Task: estimate the r²SCAN result for GaPt2Sc2 [Immm].
Answer: mean Bader charge on scandium atoms 1.65 e, mean Bader charge on platinum atoms -1.69 e and mean Bader charge on gallium atoms 0.09 e